First-principles data

We ran SevenNet-l3i5 (machine-learned potential) on IrCo₂ (space group C2/m, monoclinic) and found that its frequency of the lowest Γ-point optical mode (negative values denote imaginary frequencies) is 75.10 cm-1.

When Ag substituting for Zn in Y6RhZn (space group C2/m) (1 in 4) is calculated with vdW-DF-C09, the electronic density of states near the Fermi level (within about 0.4 eV) is 1.293 states/eV per atom.

We ran HSE on the Ta₈Cr (1 1 0) surface (space group I4/mmm, tetragonal) (film thickness 20.6 Å) and found that its theoretical bandgap is 0.0 eV.

We ran HSE on BaBiS₂F (space group P4/nmm, tetragonal) and found that its cell volume per atom is 25 Å³ per atom.